First-principles data

Within HSE06 ΔSCF on r2SCAN+rVV10 geometries, an Al atom (in C2H6Al; bonded to 2 C, and to 2 O of the surface) of the adsorbed product of the step O-H* + AlMe3 → O-AlMe2* + CH4 on hydroxyl-terminated α-Al2O3(0001) at a bridging OH coverage of 15.3 nm⁻² (adsorbed at an areal density of 0.73/nm²) (remark: its lab check passed, but had no case like this; its calibration, in a metal, may not carry over; the product may have lower forms) is found to have an Al 2p3/2 binding energy (referenced to the vacuum level of the adsorbate-free surface, calibrated to one measured line) of 76.78 eV.